Simulation summary

CaMgAu2Ga2 in P-3m1 | r²SCAN | mean Bader charge (Ca): 1.45 e | mean Bader charge (Mg): 1.62 e | mean Bader charge (Au): -1.54 e | mean Bader charge (Ga): 0.01 e
KNaHfCl6 in P-31c | r2SCAN+rVV10 | mean Bader charge (K): 0.88 e | mean Bader charge (Na): 0.88 e | mean Bader charge (Hf): 2.52 e | mean Bader charge (Cl): -0.71 e
Ti2TaNb3 in P-1 | r²SCAN | mean Bader charge (Ti): 0.85 e | mean Bader charge (Ta): -0.68 e | mean Bader charge (Nb): -0.34 e
Zr2At3Br3 in P-62m, #189 | r2SCAN+rVV10 | mean Bader charge (Zr): 1.71 e | mean Bader charge (At): -0.51 e | mean Bader charge (Br): -0.63 e